First-principles data

At the r2SCAN+rVV10 level, trichloro(cyclopentadienyl)hafnium adsorbed on β-Si3N4(0001) with surface group densities of 6.0 nm⁻² (OH) and 6.0 nm⁻² (NH) (1.50 nm² surface unit cell) (remark: includes a surface proton's move; the slab has a lower form) shows a shortest distance from the molecule's Hf to the surface's O of 2.02 Å, a shortest distance from the molecule's Cl to the surface's H of 2.02 Å, an elongation of the molecule's most stretched Hf-Cl bond on adsorption of 10 % and a net Bader charge of the adsorbed molecule of -0.06 e.
According to r2SCAN+rVV10, tetrakis(dimethylamido)hafnium adsorbed on a full inhibitor layer of ethanol (bound by EtOH + OH* → C2H5O* + H2O; 3.4 per nm²), less one molecule per cell, on amorphous MoO3 with 4.1 OH per nm² (a model of molybdenum's native oxide) (1.46 nm² cell) (remark: a structure isn't fully relaxed; one patch of a glass that a learned potential made) has a shortest distance from the molecule's Hf to the surface's O of 2.15 Å, a height of the precursor's Hf above the undisturbed layer's top heavy atom of -0.1 Å and a net Bader charge of the adsorbed molecule of 0.91 e.
At the r2SCAN+rVV10 level, HfCl4 adsorbed on amorphous HfO2 with 6.7 OH/nm² (1.19 nm² surface unit cell) (remark: one patch of a glass that a learned potential made) shows a shortest distance from the molecule's Hf to the surface's O of 2.13 Å, a shortest distance from the molecule's Cl to the surface's Hf of 2.75 Å, a shortest distance from the molecule's Cl to the surface's H of 2.24 Å, an elongation of the molecule's most stretched Hf-Cl bond on adsorption of 9 % and a net Bader charge of the adsorbed molecule of -0.12 e.
At the r2SCAN+rVV10 level, tetrakis(dimethylamido)hafnium adsorbed on a full inhibitor layer of pyridine (bound by pyridine + H* → C5H6N*; 1.4 per nm²), less one molecule per cell, on amorphous TiO2 with 4.1 OH/nm² (1.46 nm² surface unit cell) (remark: one patch of a glass that a learned potential made) shows a shortest distance from the molecule's Hf to the surface's O of 2.26 Å, a shortest distance from the molecule's N to the surface's Ti of 2.05 Å, a height of the precursor's Hf above the undisturbed layer's top heavy atom of 1.1 Å and a net Bader charge of the adsorbed molecule of 0.26 e.